DFT results

Crystal & Symmetry & Method & Remark & Formation enthalpy [eV atom⁻¹] \\
\hline
Hf3Si3N8 & C2, No. 5 & MACE-MPA-0+D3(BJ) (machine-learned potential) & - & -1.34 \\
ordered Ge0.5Si0.5C & R3m, No. 160 & optB88-vdW & - & 0.08 \\
Ba2ZrSnO6 & P4/mmm, No. 123 & MACE-MPA-0 (machine-learned potential) & - & -2.86 \\
KH2OCl & Cmcm & PBE & doubtful: it includes the strain energy of another functional's geometry & -1.40 \\
SrLaNiO4 & Cmcm, No. 63 & SCAN & doubtful: it includes the strain energy of another functional's geometry & -2.73 \\
PtPdSe4 & P2/m, No. 10 & rSCAN & doubtful: it includes the strain energy of another functional's geometry & -0.35 \\
WNbS4 & P-6m2, No. 187 & LDA & doubtful: it includes the strain energy of another functional's geometry & -1.18 \\
Sr3HfTi2O9 & P4/mmm & r2SCAN & - & -3.56 \\